{"formula": "Cd2OSe", "sg": "I-42d", "case": "H interstitial", "xc": "the study of a defect in HSE06 (with r²SCAN's lattice and size correction)", "formation energy of interstitial H⁺ at the valence-band top, from H2 gas, by HSE06 [eV]": -0.84}
{"formula": "Hg(SCN)2", "sg": "C2/m", "xc": "optB86b-vdW", "density [g/cm³]": 3.83, "energy above competing phases [meV/atom]": 372, "experimental value": "density 3.71 g/cm³ (monoclinic, 298 K)"}